Computed values

[r2SCAN with HSE06 band edges] Y2Mo3O12 (Pba2), Co on Mo's site, site 4c at 0.2 0.51 0.09, in the growth that favours it most (remark: further charges may be stable): formation energy with Fermi level at valence band top (charge +1) = 3.36 eV, formation energy with Fermi level at valence band top (charge 0) = 4.69 eV, formation energy with Fermi level at valence band top (charge -1) = 6.79 eV, formation energy with Fermi level at valence band top (charge -2) = 9.86 eV, formation energy with Fermi level at valence band top (charge -3) = 14.43 eV
[r2SCAN with HSE06 band edges] tetragonal BaSi₂P₂ (P4₂mc), phosphorus vacancy, under the most favorable growth conditions for the defect: formation energy with Fermi level at valence band top (charge +3) = 1.82 eV, formation energy with Fermi level at valence band top (charge +2) = 1.57 eV, formation energy with Fermi level at valence band top (charge +1) = 1.31 eV, formation energy with Fermi level at valence band top (charge 0) = 1.88 eV, formation energy with Fermi level at valence band top (charge -1) = 2.74 eV
[r2SCAN with HSE06 band edges] orthorhombic Na₂CuH₃ (Cmce), interstitial copper, in equilibrium with the host's decomposition products: formation energy with Fermi level at valence band top (charge +1) = 0.09 eV, formation energy with Fermi level at valence band top (charge 0) = 3.43 eV, formation energy with Fermi level at valence band top (charge -1) = 5.41 eV
[r2SCAN+rVV10 with HSE06 band edges] monoclinic Na₃NdSc₂Te₆ (C2/m), neodymium antisite on the scandium site, under the most favorable growth conditions for the defect: formation energy with Fermi level at valence band top (charge 0) = 0.15 eV
[r2SCAN with HSE06 band edges] BaBiSbO6 (P-31c), Sn on Bi's site, in equilibrium with the phases into which the crystal would decompose (remark: further charges may be stable): formation energy with Fermi level at valence band top (charge 0) = 1.22 eV, formation energy with Fermi level at valence band top (charge -1) = 2.94 eV
[r2SCAN with HSE06 band edges] YAl7N8 (Cm), O on N's site, site 4b at 0.03 0.27 0.2, in the growth that favours it most: formation energy with Fermi level at valence band top (charge +1) = -2.37 eV, formation energy with Fermi level at valence band top (charge -1) = 5.89 eV, formation energy with Fermi level at valence band top (charge -2) = 10.82 eV
[r2SCAN with HSE06 band edges] CaP (P-62m), Si on P's site, site 2e at 0 0 0.3, in the growth that favours it most: formation energy with Fermi level at valence band top (charge +2) = 2.51 eV, formation energy with Fermi level at valence band top (charge +1) = 1.97 eV, formation energy with Fermi level at valence band top (charge 0) = 2.15 eV, formation energy with Fermi level at valence band top (charge -1) = 2.73 eV
[r2SCAN+rVV10 with HSE06 band edges] monoclinic Cu₂HgGeTe₂Se₂ (C2), selenium vacancy, under the most favorable growth conditions for the defect: formation energy with Fermi level at valence band top (charge 0) = 1.13 eV, formation energy with Fermi level at valence band top (charge -1) = 1.97 eV, formation energy with Fermi level at valence band top (charge -2) = 2.29 eV
[r2SCAN with HSE06 band edges] rhombohedral ScWN₃ (R3c), nitrogen vacancy, in equilibrium with the host's decomposition products (remark: further charges may be stable): formation energy with Fermi level at valence band top (charge +3) = -3.87 eV, formation energy with Fermi level at valence band top (charge +1) = 0.79 eV
[r2SCAN with HSE06 band edges] YSc2N3 (P-3m1), C on N's site, site 1b at 0 0 0.5, in the growth that favours it most: formation energy with Fermi level at valence band top (charge 0) = 1.05 eV, formation energy with Fermi level at valence band top (charge -1) = 1.51 eV
[r2SCAN+rVV10 with HSE06 band edges] rhombohedral SnGeTe₂ (R3m), germanium antisite on the tin site, under the most favorable growth conditions for the defect: formation energy with Fermi level at valence band top (charge 0) = 0.01 eV, formation energy with Fermi level at valence band top (charge -2) = 0.47 eV
[r2SCAN with HSE06 band edges] rhombohedral CaMgSe₂ (R3̄m), magnesium antisite on the calcium site, under the most favorable growth conditions for the defect: formation energy with Fermi level at valence band top (charge +2) = 0.59 eV, formation energy with Fermi level at valence band top (charge 0) = 0.08 eV
[r2SCAN with HSE06 band edges] monoclinic PbTiO₃ (C2/c), fluorine at the oxygen position, Wyckoff position 8f (0.14, 0.22, 0.85), at the chemical potential limit most favorable to the defect (remark: further charges may be stable): formation energy with Fermi level at valence band top (charge +1) = -2.14 eV, formation energy with Fermi level at valence band top (charge 0) = 0.98 eV, formation energy with Fermi level at valence band top (charge -1) = 5.00 eV
[r2SCAN with HSE06 band edges] tetragonal AgCuCdSiS₄ (I4̄), hydrogen interstitial defect, under the most favorable growth conditions for the defect: formation energy with Fermi level at valence band top (charge +1) = 0.59 eV, formation energy with Fermi level at valence band top (charge -1) = 3.45 eV
[r2SCAN with HSE06 band edges] orthorhombic Y₃GaS₆ (Cmc2₁), zirconium at the yttrium position, 4a site (0, 0.1, 0), most favorable growth conditions for the defect: formation energy with Fermi level at valence band top (charge +1) = -1.50 eV, formation energy with Fermi level at valence band top (charge 0) = 0.94 eV, formation energy with Fermi level at valence band top (charge -1) = 3.57 eV
[r2SCAN with HSE06 band edges] monoclinic LaTaO₄, hydrogen interstitial defect, under the most favorable growth conditions for the defect: formation energy with Fermi level at valence band top (charge +1) = -2.46 eV, formation energy with Fermi level at valence band top (charge -1) = 5.75 eV